InAlO3 (P21/m) | PBEsol (remark: without LO-TO splitting) | highest phonon wavenumber at q = 0 (without LO–TO splitting): 779 cm-1
TaMo3 (Immm), +1.5% shear strain between [010] and [001] | PBEsol (remark: without LO-TO splitting) | highest phonon wavenumber at q = 0 (without LO–TO splitting): 262 cm-1
Ac2YTl3Te6 (C2/m), +2% biaxial strain in the (010) plane, other dimensions held | PBEsol (remark: without LO-TO splitting) | highest phonon wavenumber at q = 0 (without LO–TO splitting): 137 cm-1
clausthalite (PbSe), +1% biaxial strain in the (110) plane, other dimensions held | vdW-DF-cx (remark: without LO-TO splitting) | highest phonon wavenumber at q = 0 (without LO–TO splitting): 60 cm-1 [experiment: unstrained PbSe (Fm-3m): zone-centre TO phonon 44 cm⁻¹ (300 K)]
As2ZrO5 (Cmc21) | r2SCAN (remark: without LO-TO splitting) | highest phonon wavenumber at q = 0 (without LO–TO splitting): 806 cm-1
Mg2Al2Te4Se (P-3m1), +1% uniaxial strain along [1-100] | vdW-DF (remark: without LO-TO splitting) | highest phonon wavenumber at q = 0 (without LO–TO splitting): 385 cm-1
ordered Cd0.5Zn0.5O (I-42d) | r2SCAN (remark: without LO-TO splitting) | highest phonon wavenumber at q = 0 (without LO–TO splitting): 533 cm-1
ordered Mg0.2Cd0.2Zn0.6S (R3m), +2% biaxial strain in the (0001) plane, other dimensions held | r2SCAN (remark: without LO-TO splitting) | highest phonon wavenumber at q = 0 (without LO–TO splitting): 380 cm-1
Sn3SiGe4 (Amm2), +0.5% biaxial strain in the (100) plane | GFN1-xTB (tight binding) (remark: without LO-TO splitting) | highest phonon wavenumber at q = 0 (without LO–TO splitting): 356 cm-1
LuBiO2S (P3m1) | r2SCAN (remark: without LO-TO splitting) | highest phonon wavenumber at q = 0 (without LO–TO splitting): 459 cm-1
Zn2GeSiSbP3 (P1), on the lattice of Zn2SnSiSbP3 | PBEsol (remark: without LO-TO splitting) | highest phonon wavenumber at q = 0 (without LO–TO splitting): 418 cm-1
CdSb2PbO6 (R3) | r2SCAN (remark: without LO-TO splitting) | highest phonon wavenumber at q = 0 (without LO–TO splitting): 676 cm-1
W2O3 (P63/mmc) | r2SCAN+D3(BJ) (remark: without LO-TO splitting) | highest phonon wavenumber at q = 0 (without LO–TO splitting): 694 cm-1
Mg3Mn3Se4Te2 (P3m1), +2% biaxial strain in the (0001) plane | PBEsol (remark: not the ground state; without LO-TO splitting) | highest phonon wavenumber at q = 0 (without LO–TO splitting): 284 cm-1
In2GaAl3As6 (C222) | PBEsol (remark: without LO-TO splitting) | highest phonon wavenumber at q = 0 (without LO–TO splitting): 356 cm-1
KCuO (I4/mmm) | SevenNet-l3i5 (machine-learned potential) (remark: without LO-TO splitting) | highest phonon wavenumber at q = 0 (without LO–TO splitting): 573 cm-1